When the (312) twin boundary in C11b MoSi2 is calculated with r²SCAN, the shortest Mo-Mo distance is 3.12 Å, the shortest Mo-Si distance is 2.42 Å and the shortest Si-Si distance is 2.42 Å.

We ran r²SCAN on the Σ15 (5-12)[11-2] symmetric tilt grain boundary in bcc Mo and found that its shortest Mo-Mo distance is 2.45 Å.

When the (11-21) twin boundary in WC-type MoP is calculated with r²SCAN, the shortest Mo-Mo distance is 3.00 Å, the shortest Mo-P distance is 2.41 Å and the shortest P-P distance is 2.47 Å.

When beta-Mo2N is calculated with rev-vdW-DF2 (remark: has imaginary modes), the shortest Mo-Mo distance is 2.788 Å, the shortest Mo-N distance is 2.091 Å and the shortest N-N distance is 2.914 Å.